{"formula": "ScAuAg", "sg": "P4/nmm, #129", "case": "(100) surface, 5.3 Å film", "xc": "HSE", "calculated bandgap [eV]": 0.00}
{"formula": "TaAu5", "sg": "P-62m", "xc": "HSE", "calculated bandgap [eV]": 0.00}
{"formula": "SrPdIn4", "sg": "P21/m, #11", "case": "(100) surface, 13.2 Å film", "xc": "HSE", "calculated bandgap [eV]": 0.00}
{"formula": "BaAu3Ga2", "sg": "P6/mmm, #191", "xc": "PBEsol+D3(BJ)", "calculated bandgap [eV]": 0.00}
{"formula": "ordered Hf2Ge0.5Si0.5", "sg": "P4/mcc, #124", "xc": "TM", "calculated bandgap [eV]": 0.00}
{"formula": "Ti2Ru4PtAl3", "sg": "R3m, #160", "case": "(11-20) surface, 4.3 Å film", "xc": "HSE", "calculated bandgap [eV]": 0.00}
{"formula": "WRh", "sg": "P4/mmm", "case": "(110) surface, 11.6 Å film", "xc": "PBEsol+DMFT", "calculated bandgap [eV]": 0.00, "experiment": "bulk WRh (phase not stated): band gap 0 eV (a metal, no gap)"}
{"formula": "Ba2UCuO6", "sg": "I4/m, #87", "case": "(100) surface, 8.5 Å film", "xc": "HISS", "remark": "doubtful", "calculated bandgap [eV]": 0.00}
{"formula": "BaScAuTe3", "sg": "P21/m, #11", "case": "(001) surface, 9.6 Å film", "xc": "HSE", "calculated bandgap [eV]": 1.41}
{"formula": "Pt4Cu3Sn", "sg": "I4/mmm, #139", "case": "(100) surface, 8.0 Å film", "xc": "HSE", "calculated bandgap [eV]": 0.00}
{"formula": "InSbO4", "sg": "Cmmm, #65", "xc": "rSCAN", "calculated bandgap [eV]": 1.30}
{"formula": "Nb8Ge", "sg": "Fmmm, #69", "case": "(010) surface, 9.7 Å film", "xc": "r2SCAN+rVV10", "calculated bandgap [eV]": 0.00}
{"formula": "Ge2BiSb3Te8", "sg": "Pm, #6", "case": "sheet, 1 layer", "xc": "HSE06@PBE", "calculated bandgap [eV]": 0.70}
{"formula": "MgZrNi2", "case": "(010) film, about 10 Å thick (on the ordered crystal's own axes), with Zn for the outermost Mg", "xc": "HSE", "calculated bandgap [eV]": 0.00}
{"formula": "Sr2Ag2Ga", "sg": "C2/c", "case": "(010) surface, 12.1 Å film", "xc": "optB88-vdW", "calculated bandgap [eV]": 0.00}
{"formula": "TiTa2Mo6", "sg": "P-31m, #162", "case": "(10-10) surface, 13.3 Å film", "xc": "HSE12s", "calculated bandgap [eV]": 0.00}
{"formula": "NbBSe", "sg": "R-3m", "xc": "r2SCAN+D3(BJ)", "calculated bandgap [eV]": 0.00}
{"formula": "melilite-type Ba2CuGe2O7", "xc": "PBEsol+U", "calculated bandgap [eV]": 1.55}
{"formula": "Au2Cu", "sg": "I4/mmm, #139", "case": "(001) surface, 16.5 Å film", "xc": "HSE", "calculated bandgap [eV]": 0.00}
{"formula": "MgZrPtPd", "sg": "F-43m, #216", "case": "(110) surface, 11.4 Å film", "xc": "HSE", "calculated bandgap [eV]": 0.00}
{"formula": "Cu2FeAlO4", "sg": "P-3m1, #164", "case": "(10-10) surface, 4.9 Å film", "xc": "GGA-PBEsol", "remark": "doubtful: the run may have ended in a false, metastable or unconverged electronic or spin state", "calculated bandgap [eV]": 0.00}
{"formula": "VRuGa", "sg": "I4mm", "xc": "SG4", "calculated bandgap [eV]": 0.00}
{"formula": "RaSr2Cd6As6", "sg": "P-31m, #162", "xc": "GGA-PBEsol", "remark": "doubtful: the gap is so narrow that the bands may be crossed or inverted", "calculated bandgap [eV]": 0.12}
{"formula": "ScMnGe", "sg": "I4/mmm", "case": "(001) surface, 20.1 Å film", "xc": "GGA-PBEsol", "calculated bandgap [eV]": 0.00}
{"formula": "PdSeS", "sg": "P3m1, #156", "xc": "HSE06+D3(BJ)", "calculated bandgap [eV]": 0.00, "experiment": "PdSeS (PdS2 type): band gap 0.65 eV"}
{"formula": "YZrGe", "sg": "I4/mmm, #139", "xc": "r²SCAN", "calculated bandgap [eV]": 0.00}
{"formula": "GaSF", "sg": "Pnnm", "case": "sheet, 1 layer", "xc": "DFT-LDA", "calculated bandgap [eV]": 3.70}
{"formula": "TaZn8", "sg": "I4/mmm", "case": "(100) surface, 16.3 Å film", "xc": "WC", "calculated bandgap [eV]": 0.00}
{"formula": "Rh5In6", "sg": "Immm, #71", "case": "(001) surface, 20.3 Å film", "xc": "HSEsol", "calculated bandgap [eV]": 0.00}
{"formula": "Ti2VC2", "sg": "C2/m, #12", "case": "(001) surface, 22.1 Å film", "xc": "HSE", "calculated bandgap [eV]": 0.00}
{"formula": "BaZrWN4", "sg": "P21/m, #11", "xc": "HSE", "calculated bandgap [eV]": 2.86}
{"formula": "ordered Mg0.2Hg0.4Zn0.4Te", "sg": "R3m, #160", "case": "(11-20) surface, 8.9 Å film", "xc": "r²SCAN", "calculated bandgap [eV]": 1.64}